{"formula": "Ba2SrAlO", "sg": "P4/mmm", "xc": "DFT-PBEsol", "energy of formation [eV per atom]": -1.13}
{"formula": "IrSn2", "sg": "I4/mcm", "xc": "BEEF-vdW", "remark": "doubtful: it includes the strain energy of another functional's geometry", "energy of formation [eV per atom]": -0.17}
{"formula": "Hf2FePdP2", "sg": "P-4m2", "xc": "DFT (r2SCAN)", "energy of formation [eV per atom]": -0.79}
{"formula": "Cd6SnSiNF", "sg": "F-43m", "xc": "vdW-DF3-opt1", "energy of formation [eV per atom]": 0.15}
{"formula": "PdPbS", "sg": "Pca2_1", "xc": "PET-OMat-S (machine-learned potential)", "energy of formation [eV per atom]": -0.32}
{"formula": "CsCdBiBr6", "sg": "P312", "xc": "DFT (r2SCAN)", "energy of formation [eV per atom]": -1.32}
{"formula": "TiRu5CoAl5", "sg": "I-4m2", "xc": "OFR2", "remark": "doubtful: it includes the strain energy of another functional's geometry", "energy of formation [eV per atom]": -0.68}
{"formula": "MgRhCo2C", "sg": "P4/mmm", "xc": "mBEEF", "remark": "doubtful: it includes the strain energy of another functional's geometry", "energy of formation [eV per atom]": -0.14}
{"formula": "scheelite-type LiLuF4", "case": "initial structure: C2/c", "xc": "SevenNet-0+D3(BJ) (machine-learned potential)", "energy of formation [eV per atom]": -3.81}
{"formula": "LiNbIrAl", "sg": "P-42m", "xc": "DFT (r2SCAN)", "energy of formation [eV per atom]": -0.61}
{"formula": "Ag3Ni", "sg": "P4/mmm", "xc": "PET-OMat-S (machine-learned potential)", "energy of formation [eV per atom]": 0.13}
{"formula": "Ni2V2Se3S3", "sg": "Pm", "xc": "DFT (r2SCAN)", "energy of formation [eV per atom]": -0.67}
{"formula": "BaRuO4", "sg": "I4_1/amd", "xc": "hybrid DFT (HSE06)", "energy of formation [eV per atom]": -1.66}
{"formula": "Pb2ScTaO6", "sg": "P4/mmm", "xc": "DFT (r2SCAN)", "energy of formation [eV per atom]": -2.58}
{"formula": "Tl2Ti2O7", "sg": "C2/m", "xc": "DFT (r2SCAN)", "energy of formation [eV per atom]": -2.15}
{"formula": "Rb2I3BrF2", "sg": "Amm2", "case": "Amm2 order with 0% unlike pairs", "xc": "DFT (LDA)", "remark": "doubtful: it includes the strain energy of another functional's geometry", "energy of formation [eV per atom]": -1.60}